Crystal; Symmetry; Case; Method; Remark; Result
monoclinic Cs2SrSn2Se4; C2/m; -; SG4; without LO-TO splitting; highest zone-center phonon 203 cm⁻¹
FeCo2Pt; -; slab model of the (100) surface, thickness ≈ 7 Å; HSE06; -; "density of states within about 0.2 eV of the Fermi level 0.286 states/eV per atom; spin polarisation near the Fermi level -26.15 %; largest spin moment on one atom 3.476 μB"
tetragonal SrIrNiSb2(100) surface; P4/nmm; 11.4 Å thick; HSE06; -; density of states within about 0.2 eV of the Fermi level 0.499 states/eV per atom
monoclinic BaSrRu2Te2O12; C2; -; HISS; doubtful; electron effective mass 3.73 electron masses
AgSbS2; P-1; Mn substituting for Ag (2-fold site), 1 in 8; PBEsol; -; substitution energy 0.43 eV
orthorhombic Co5Cu2(100) surface; Immm; 6.2 Å thick; r²SCAN; -; surface energy 2.30 J/m²
CaIr2RhAl4; R-3m; Ru substituting for Ir, 25% Ru; r²SCAN; -; "lattice constant a 4.201 Å; lattice constant c 26.25 Å; mean distance from the doped site to its 10 nearest neighbours 2.694 Å; change in volume per atom -0.009 %"
InSb; -; (110) film, about 8 Å thick, with P for the outermost Sb; PBEsol; -; density of states within about 0.2 eV of the Fermi level 1.050 states/eV per atom
orthorhombic Ca2Zn3Ga4Si; C222; Sn-on-Ga substitution (SnGa) (site 3 of 3), sublattice concentration 1/12; AM05; doubtful: it includes the strain energy of another functional's geometry; substitution energy 0.71 eV
tetragonal WPt14Pd; P4/mmm; neutral Pt vacancy (VPt) (site 4 of 5), calculated in a cell of 32 atoms; BEEF-vdW; -; density of states within about 0.4 eV of the Fermi level 1.237 states/eV per atom
Hf9Se2S16; C2/m; close pair; rSCAN; doubtful: it includes the strain energy of another functional's geometry; interaction energy of the pair (negative for attraction) 0.011 eV
monoclinic Ba6IrO2(010) surface; C2/m; 4.4 Å thick; r²SCAN; -; density of states within about 0.2 eV of the Fermi level 0.693 states/eV per atom
rhombohedral La2Zr3Zn2(11-20) surface; R3m; 7.6 Å thick; PBEsol; -; surface energy 1.24 J/m²
Cd8O2SeS5; Pm; -; SevenNet-l3i5+D3(BJ) (machine-learned potential); -; "transverse speed of sound in a polycrystal 1.625 km/s; elastic Debye temperature 192.2 K"
tetragonal Au2AgAl; P4/mmm; neutral Ag vacancy (VAg), supercell size: 32 atoms, reference: pure elements; SCAN+rVV10; doubtful: it includes the strain energy of another functional's geometry; formation energy 0.98 eV
monoclinic Nb2Ti3C5; C2/m; -; r2SCAN+D3(BJ)-ATM; -; volume 10.5 Å³ per atom
monoclinic CrRh2Pt3; Cm; -; PBEsol; -; volume 13.9 Å³ per atom
monoclinic GeSiC3; Cm; neutral C vacancy (VC) (site 3 of 6), calculated in a cell of 30 atoms; LAK; -; density of states within about 0.4 eV of the Fermi level 0.121 states/eV per atom
rhombohedral GaAl5P6; R3; neutral Al vacancy (VAl) (site 2 of 3), supercell size: 48 atoms, reference: pure elements; WC; doubtful: it includes the strain energy of another functional's geometry; formation energy 5.19 eV
tetragonal YCu4As2(100) surface; P42/mnm; 7.3 Å thick; PBEsol; -; density of states within about 0.2 eV of the Fermi level 0.369 states/eV per atom
Co3CuAl3; R3m; Hg substituting for Al (next to 6 Al and 6 Co), 16.7% Hg; r²SCAN; doubtful: the result may have an error that comes from the set-up or the analysis; net spin moment of the cell 8.466 μB
tetragonal magnesium boron nitride(110) surface; P4/mmm; 4.4 Å thick; PBEsol; -; electron affinity 3.25 eV
Hf5Te4; I4/m; Se substituting for Te, 1 in 12; HSE06; doubtful: it includes the strain energy of another functional's geometry; substitution energy -0.57 eV
CuAgIn2Sb2S8; Imm2; -; r2SCAN+D3(BJ); -; formation energy -0.50 eV per atom
RbScIn2Cl6; R3; Pt substituting for In (site 2 of 2), 1 in 6; PBEsol; -; "net spin moment of the cell 1 μB; largest spin moment on one atom 0.553 μB"
tetragonal Al5PSb4(100) surface; I-4; 14.2 Å thick; HSE06; doubtful: it includes the strain energy of another functional's geometry; surface energy 1.11 J/m²
monoclinic BaAgAsTe3(110) surface; P21/m; 7.8 Å thick; rev-vdW-DF2; -; calculated band gap 0.82 eV
monoclinic InAlSe2; Cc; As-on-Se substitution (AsSe) (site 2 of 2), sublattice concentration 1/16; PBEsol; -; "lattice constant a 9.742 Å; lattice constant b 8.395 Å; lattice constant c 6.482 Å; mean distance from the doped site to its 2 nearest neighbours 2.430 Å; change in volume per atom -2.102 %"
KGa3; F222; neutral K vacancy (16-fold site), 24-atom cell, K-rich; LDA; -; formation energy 1.01 eV
rhombohedral Ti4CuAl3(11-20) surface; R3m; 5.7 Å thick; PBEsol; doubtful: the cells may differ in a second way, such as a distortion that only some of them made, so their differences needn't come from the stated change; work function 3.71 eV
trigonal calcium nitride(11-20) surface; P-3m1; 11.5 Å thick; HSE06; -; electron affinity 1.78 eV
tetragonal Nb3Ru5B2; P4/mbm; neutral B vacancy (VB), calculated in a cell of 40 atoms; r²SCAN; -; density of states within about 0.4 eV of the Fermi level 0.322 states/eV per atom